Task: estimate the rev-vdW-DF2 result for the reaction Al(CH3CH(CH2)CH3)I* → Al(CH3CH(CH2)CH3)* + I* on Al-terminated θ-CuAl2(001).
Answer: Al-I distance in the transition state (breaking bond) 3.60 Å, magnitude of the transition state's imaginary frequency (rigid slab) 18 cm-1 and zero-point correction to the forward barrier -0.02 eV

Q: What does r²SCAN give for the Cl atom occupying one Al site at a Σ11 (113)/[1-10] symmetric tilt grain boundary in Cu3Au-type Al₃Sc (one solute per 1.11 nm² of boundary area) (remark: not checked against measurements)?
A: The Rice-Wang change in the work of separation per solute atom (negative if embrittling) (solute at its most stable site on either fracture surface) is -2.49 eV, the change in the work of separation per area (solute at its most stable site on either fracture surface) is -0.36 J/m² and the free-surface segregation energy from a substitutional site in bulk Al3Sc (negative if bound) (solute at its most stable site on either fracture surface) is -4.02 eV.

Q: What does one-shot HSE06 on r2SCAN+rVV10 orbitals and geometries give for a free-standing HfO2 slab (parent phase: cubic Fm-3m, orientation: (111), cation layers: 8) (bare slab, symmetry preserved) (remark: not checked against measurements; keeps its phase only while its symmetry is held; the k-mesh can miss a band edge)?
A: The ionisation energy (mean of both faces) is 7.92 eV, the electron affinity (mean of both faces) is 2.37 eV and the computed band gap (counting any surface states) is 5.55 eV.

Q: What does PBEsol give for diffusion of the Si vacancy in bulk C11b WSi2 (remark: not checked against measurements)?
A: The migration barrier is 0.67 eV.

Task: estimate the rev-vdW-DF2 result for one Ag atom filling a monovacancy 1.8 Å beneath the Rh(100) surface.
Answer: height of Ag above the clean surface's top atoms -1.84 Å, displacement of Ag from the lattice site 0.01 Å, distance from Ag to the nearest Rh 2.70 Å, Bader charge of Ag 0.06 e and largest displacement of a host atom 0.05 Å

Q: What does rev-vdW-DF2 give for CCCCC* dissociation into CCCC* and C* on Mo(110) (remark: this method missed its lab check)?
A: The activation barrier from the adsorbed reactant is 0.83 eV.

Task: estimate the rev-vdW-DF2 result for an ordered monolayer of the thiol C8H18S (R-SH → RS* + ½ H2, R = octyl) on bare Ta(110) surface (4.35 molecules/nm², 1 per cell) (remark: not checked against measurements).
Answer: reaction energy per molecule (from the uncoated surface and the gas, negative if favourable) -3.37 eV, reaction energy per area (from the uncoated surface and the gas, negative if favourable) -14.6 eV/nm² and work function of the uncoated surface 5.03 eV

Task: estimate the harmonic transition-state theory on optB88-vdW//rev-vdW-DF2 result for the splitting of surface-bound BC into surface-bound B and C atoms on (10-12)-oriented, Si-terminated TaSi2 (remark: the same calculation in rev-vdW-DF2 missed its lab check on barriers; the surface itself rearranges).
Answer: log10 of the backward rate constant in s⁻¹ (300 °C, per site at unit coverages) 3.7

Task: estimate the PBE0-D3(BJ)//ωB97X-D3(BJ) result for the gas-phase dissociative electron attachment e⁻ + InH2Cl → InHCl⁻ + H (remark: not checked against measurements).
Answer: thermochemical threshold energy at 0 K 0.68 eV

Task: estimate the harmonic transition-state theory on r2SCAN+rVV10//rev-vdW-DF2 result for the reaction Co(tmeda)Cl2* → CoCl2* + tmeda* on Al/Co-terminated CoAl(110) (tmeda: tetramethylethylenediamine) (remark: the same calculation in rev-vdW-DF2 missed its lab check on barriers; the energy of spin polarization is rev-vdW-DF2's; may be off by tenths of an eV, from the treatment of spin; may be too high, as its change with spin is borrowed; only an estimate, as no saddle converged; the slab's lower magnetic state isn't used).
Answer: log10 of the forward rate constant in s⁻¹ (200 °C) 5.5, log10 of the forward rate constant in s⁻¹ (300 °C) 7.0, log10 of the forward rate constant in s⁻¹ (400 °C) 8.0 and log10 of the backward rate constant in s⁻¹ (300 °C, per site at unit coverages) 6.0

Q: What does HSE06-D3(BJ)//r2SCAN+rVV10 give for the reaction N-H* + AlHMe2 → N-AlMe2* + H2 (AlHMe2 = hydridodimethylaluminium) on amorphous Si3N4 with 4.3 NH2 and 4.3 NH per nm² (1.16 nm² cell) (remark: not checked against measurements; its edge-sharing tetrahedra may be unusually reactive; one patch of a glass that a learned potential made; the slab has a lower form)?
A: The reaction energy (from the separated reactants to the separated products) is -2.11 eV.

Q: What does transition-state theory on r2SCAN+rVV10 give for the reaction Si2H6(g) → Si2H5* + H* (dissociative adsorption) at the two atoms of one dimer (bare Ge and bare Ge) on clean germanium (001) 2×1 surface under an equibiaxial in-plane strain of +1.5% (slab model with a 2.64 nm² lateral cell) (remark: this method missed its lab check on barriers)?
A: The log10 of the rate of crossing the barrier in s⁻¹ (from the gas at 1 Torr, per free site, 300 °C) is 2.0, the log10 of the rate of crossing the barrier in s⁻¹ (from the gas at 1 Torr, per free site, 400 °C) is 2.0, the log10 of the rate of crossing the barrier in s⁻¹ (from the gas at 1 Torr, per free site, 500 °C) is 1.9, the log10 of the rate constant of crossing the barrier in s⁻¹ (from the adsorbed state, 300 °C) is 8.4, the log10 of the rate constant of crossing the barrier in s⁻¹ (from the adsorbed state, 400 °C) is 8.9 and the log10 of the rate constant of crossing the barrier in s⁻¹ (from the adsorbed state, 500 °C) is 9.4.

Q: What does rev-vdW-DF2//r2SCAN+rVV10 give for the reaction CH3O3S* → CH3O2S* + O* at a full inhibitor layer of methanesulfonic acid (bound by MeSO3H → CH3SO3* + ½ H2; 5.7 per nm²) on clean Ru(0001) surface (1.57 nm² of surface per supercell) (remark: r2SCAN+rVV10 missed its lab check on layers' densities and losses)?
A: The activation barrier is 1.50 eV.

Q: What does PBE0-D3(BJ)//ωB97X-D3(BJ) give for the gas-phase dissociative electron attachment e⁻ + AlH2Ph → AlH2 + Ph⁻ (remark: not checked against measurements)?
A: The thermochemical threshold energy at 0 K is 2.88 eV.

Task: estimate the ωB97M-V/C-PCM//B3LYP-D4 result for the aqueous cleavage of the Si-H bond of Si(NH2)3-H (a cluster model of hydrogen-rich nitride or polysilazane) by water (extra explicit H2O: 3, medium: pure water, path: associative, not the lowest found) (remark: this method missed its lab check).
Answer: Gibbs energy barrier at 25 °C (largest rise from the reactants or any minimum reached first) 90.6 kJ/mol

Task: estimate the unimolecular rate theory on r2SCAN-D4//PBE0-D3(BJ) result for gaseous Al(C2H5)Br2 (10 Pa in 100 Pa of N2) (remark: the same calculation in ωB97M-V missed its lab check on main-group rates).
Answer: log10 of the total one-step unimolecular decomposition rate in s⁻¹ (100 °C) -7.1, log10 of the total one-step unimolecular decomposition rate in s⁻¹ (200 °C) -2.9, log10 of the total one-step unimolecular decomposition rate in s⁻¹ (300 °C) -0.2, log10 of the total one-step unimolecular decomposition rate in s⁻¹ (400 °C) 1.8 and temperature at which the total one-step unimolecular decomposition rate reaches 0.01 s⁻¹ 230 °C